First-principles data

Task: estimate the r2SCAN with HSE06's shift result for a-H40N11Si49 (ρ = 1.806 g/cm³) (remark: a learned potential made the glass; this method failed a lab check: refractive index).
Answer: optical constant n at 633 nm 2.674

Task: estimate the r2SCAN result for a-Al2O3–MgO–ZrO2–SiO2 (33.3 mol% Al2O3, 33.3 mol% MgO, 21.3 mol% ZrO2, 12 mol% SiO2) (remark: a learned potential made the glass).
Answer: static dielectric constant ε_0 11.3

Task: estimate the r2SCAN+rVV10 result for a-TiO2–Ta2O5–Nb2O5 (65.8 mol% TiO2, 19.5 mol% Ta2O5, 14.8 mol% Nb2O5) (remark: a learned potential made the glass).
Answer: dens. 5.187 g/cm^3, E-modulus 94.1 GPa, average number of nearest neighbors per cation 5.58, mean bond distance 1.950 Å and formation energy per atom (E_form) -3.09 eV/atom

Task: estimate the r2SCAN+rVV10 result for a-ZnO-SnO2-In2O3 (molar ratio 58:28.4:13.6) (remark: a learned potential made the glass).
Answer: dens. 6.230 g/cm^3, E-modulus 106 GPa, average number of nearest neighbors per cation 4.97, mean bond distance 2.058 Å and formation energy per atom (E_form) -1.67 eV/atom

Task: estimate the r2SCAN with HSE06's shift result for a-SiO2–P2O5–TiO2 (73.9 mol% SiO2, 8.7 mol% P2O5, 17.4 mol% TiO2) (remark: a learned potential made the glass).
Answer: calculated Tauc gap energy E_T 4.63 eV and optical constant n at 633 nm 1.567

Q: What does r2SCAN+rVV10 give for a-Te66As29Ge5 (remark: a learned potential made the glass)?
A: The dens. is 5.411 g/cm^3, the E-modulus is 19.1 GPa, the mean coordination number ⟨r⟩ is 2.47, the mean bond distance is 2.675 Å and the formation energy per atom (E_form) is 0.108 eV/atom.

Q: What does r2SCAN+rVV10 give for amorphous Zn63Si14W14Hf9 oxide (remark: a learned potential made the glass)?
A: The dens. is 5.875 g/cm^3, the E-modulus is 91.6 GPa, the average number of nearest neighbors per cation is 4.53, the mean bond distance is 1.934 Å and the formation energy per atom (E_form) is -2.21 eV/atom.

Q: What does r2SCAN with HSE06's shift give for a-SiO2-P2O5 (molar ratio 88.9:11.1) (remark: a learned potential made the glass)?
A: The calculated Tauc gap energy E_T is 7.84 eV and the optical constant n at 633 nm is 1.473.

Q: What does r2SCAN with HSE06's shift give for amorphous Sn34Ga33In33 oxide (remark: a learned potential made the glass)?
A: The optical constant n at 633 nm is 2.045.

Task: estimate the r2SCAN result for a-ZrO2–Al2O3–Nb2O5–Ta2O5 (75 mol% ZrO2, 11.2 mol% Al2O3, 8.1 mol% Nb2O5, 5.6 mol% Ta2O5) (remark: a learned potential made the glass).
Answer: static dielectric constant ε_0 19.1

Task: estimate the r2SCAN result for a-ZrO2–HfO2–La2O3 (55.7 mol% ZrO2, 30.7 mol% HfO2, 13.6 mol% La2O3) (remark: a learned potential made the glass).
Answer: static dielectric constant ε_0 25.3

Task: estimate the r2SCAN+rVV10 result for a-Te58Si22Ag20 (remark: a learned potential made the glass).
Answer: dens. 5.669 g/cm^3, E-modulus 31.4 GPa, mean coordination number ⟨r⟩ 3.59, mean bond distance 2.711 Å and formation energy per atom (E_form) 0.0350 eV/atom

Q: What does a learned potential give for a-Te26.1As24Sb23S15.4Ge11.5?
A: The dens. is 5.085 g/cm^3, the number of atoms per unit volume is 33.06 atoms/nm³ and the average coordination is 2.891.

Q: What does r2SCAN give for a-La2O3–MgO (60 mol% La2O3, 40 mol% MgO) (remark: a learned potential made the glass)?
A: The static dielectric constant ε_0 is 24.1.

Q: What does r2SCAN+rVV10 give for amorphous Ge42Te58 (remark: a learned potential made the glass)?
A: The dens. is 5.574 g/cm^3, the E-modulus is 28.9 GPa, the mean coordination number ⟨r⟩ is 2.82, the mean bond distance is 2.712 Å and the formation energy per atom (E_form) is 0.0541 eV/atom.

Task: estimate the r2SCAN+rVV10 result for a-B40C55H5 (ρ = 2.944 g/cm³) (remark: a learned potential made the glass).
Answer: E-modulus 541 GPa, mean coordination number ⟨r⟩ 4.45, mean bond distance 1.619 Å, formation energy per atom (E_form) 0.467 eV/atom and hydrostatic stress (compression positive) 21 GPa

Task: estimate the r2SCAN+rVV10 result for a-TiO2–La2O3 (75.8 mol% TiO2, 24.2 mol% La2O3) (remark: a learned potential made the glass).
Answer: dens. 5.056 g/cm^3, E-modulus 104 GPa, average number of nearest neighbors per cation 6.35, mean bond distance 2.208 Å and formation energy per atom (E_form) -3.55 eV/atom

Q: What does r2SCAN give for amorphous ZnO-doped In2O3 (23 mol% ZnO) (remark: a learned potential made the glass)?
A: The static dielectric constant ε_0 is 15.9.

Q: What does r2SCAN with HSE06's shift give for a-Si0.67B0.33O1.06N0.52 (remark: a learned potential made the glass)?
A: The calculated Tauc gap energy E_T is 5.19 eV and the optical constant n at 633 nm is 1.624.

Task: estimate the r2SCAN result for a-In2O3-ZnO (34.7 mol% ZnO, balance In2O3) (remark: a learned potential made the glass).
Answer: static dielectric constant ε_0 14.9

Task: estimate the r2SCAN result for a-C17N15Si68 (ρ = 2.646 g/cm³) (remark: a learned potential made the glass).
Answer: static dielectric constant ε_0 14.5

Task: estimate the r2SCAN+rVV10 result for a-GeO2-SiO2 (molar ratio 78:22) (remark: a learned potential made the glass).
Answer: dens. 3.460 g/cm^3, E-modulus 50.6 GPa, average number of nearest neighbors per cation 4.05, mean bond distance 1.724 Å and formation energy per atom (E_form) -1.98 eV/atom

Task: estimate the r2SCAN result for a-SnO2-ZnO-In2O3 (molar ratio 51.7:36:12.4) (remark: a learned potential made the glass).
Answer: static dielectric constant ε_0 16.7

Q: What does r2SCAN give for a-SiO2–B2O3–Al2O3–ZnO (59.8 mol% SiO2, 12.8 mol% B2O3, 9.1 mol% Al2O3, 18.3 mol% ZnO) (remark: a learned potential made the glass)?
A: The static dielectric constant ε_0 is 5.16.

Task: estimate the r2SCAN with HSE06's shift result for a-Nb2O5–TiO2 (39.9 mol% Nb2O5, 60.1 mol% TiO2) (remark: a learned potential made the glass).
Answer: calculated Tauc gap energy E_T 4.06 eV and optical constant n at 633 nm 2.287

Task: estimate the r2SCAN+rVV10 result for a-HfO2–Al2O3 (78 mol% HfO2, 22 mol% Al2O3) (remark: a learned potential made the glass).
Answer: dens. 7.642 g/cm^3, E-modulus 148 GPa, average number of nearest neighbors per cation 5.69, mean bond distance 2.023 Å and formation energy per atom (E_form) -3.55 eV/atom

Task: estimate the HSE06 result for a-Si0.95Al0.05O1.8N0.12 (remark: a learned potential made the glass).
Answer: calculated E_gap (incl. tail states) 5.36 eV

Task: estimate the r2SCAN+rVV10 result for a-Si62H24N7O7 (ρ = 2.115 g/cm³) (remark: a learned potential made the glass).
Answer: E-modulus 77.7 GPa, mean bond distance 2.182 Å, formation energy per atom (E_form) -0.244 eV/atom and hydrostatic stress (compression positive) 1.1 GPa

Q: What does r2SCAN with HSE06's shift give for a-Si0.35Al0.26Mg0.23B0.16O0.67N0.59 (remark: a learned potential made the glass)?
A: The calculated Tauc gap energy E_T is 5.06 eV and the optical constant n at 633 nm is 1.783.

Task: estimate the r2SCAN with HSE06's shift result for amorphous Hf61La39 oxide (remark: a learned potential made the glass).
Answer: calculated Tauc gap energy E_T 5.47 eV and optical constant n at 633 nm 2.073

Task: estimate the r2SCAN result for a-Al2O3–SiO2–Ta2O5 (40 mol% Al2O3, 40 mol% SiO2, 20 mol% Ta2O5) (remark: a learned potential made the glass).
Answer: formation energy per atom (ΔE_f) -3.012 eV/atom

Task: estimate the r2SCAN result for a-La2O3–Nb2O5 (58 mol% La2O3, 42 mol% Nb2O5) (remark: a learned potential made the glass).
Answer: static dielectric constant ε_0 22.7